First-principles data

Ra₃Al₅ (P6₃/mmc) was studied in r2SCAN, where its B_0 equals 33 GPa.
Within r2SCAN, Pb₂Te₃O₈ (Cmcm) is found to have a B_0 of 39 GPa.
ZrZn₁₁ (I4₁/amd) was studied in r2SCAN, where its B_0 equals 107 GPa.
Within r2SCAN, Lu4(Te4O10)(SO4)4 (P-1) is found to have a B_0 of 31 GPa.